First-principles data

According to r2SCAN+U+rVV10, V2O5H2 [C2/m] has an electron mass within layers of 2.8 m_e, an electron density of states mass of 5.8 m_e, an effective density of conduction states at 300 K of 3.5e+20 per cm³, a distance to the next conduction band of its spin of 0.35 eV, a distance to the conduction bottom of the other spin of 0.84 eV and a hole mass of 3.6 m_e.
At the r2SCAN+rVV10 level, PtSeBr2 [P-1] shows an electron mass within layers of 0.61 m_e, an electron density of states mass of 1.4 m_e, an effective density of conduction states at 300 K of 4.1e+19 per cm³, a distance to the next conduction band of 0.29 eV, a hole mass of 1.2 m_e and a hole mass within layers of 1.7 m_e.
According to r2SCAN+rVV10, LaPS4 [P21/c] has an electron mass within layers of 1.0 m_e, an electron density of states mass of 1.2 m_e, an effective density of conduction states at 300 K of 3.1e+19 per cm³, a distance to the next conduction band of 0.12 eV, a hole mass of 1.5 m_e and a hole mass within layers of 1.2 m_e.
At the r2SCAN+U+rVV10 level, Mn5HgCl12 [C2/m] shows an electron mass within layers of 1.9 m_e, an electron density of states mass of 1.6 m_e, an effective density of conduction states at 300 K of 5.3e+19 per cm³, a distance to the next conduction band of its spin of 1.42 eV, a distance to the conduction bottom of the other spin of 0.08 eV and a hole mass of 3.3 m_e.